With r²SCAN, we obtain for monoclinic B₂K₂NiS₅ (space group P2/c) a density of 2.08 g cm⁻³, an energy above the convex hull of competing phases of 73 meV/atom and a crystal binding energy relative to isolated atoms of 4.19 eV per atom.
Calculations on PaTaRe2 (space group Fm-3m) with PET-OMat yield a thermal pressure coefficient at room temperature from a machine-learning potential of 4.33 MPa/K.
Calculations on tetragonal Ni₄P (space group P-42₁c) with r²SCAN yield a total magnetic moment per atom of 0.0 Bohr magnetons per atom.
With r²SCAN+rVV10, we obtain for orthorhombic CNS₂Sc (space group Pmmn) a calculated minimum direct band gap of 1.99 eV.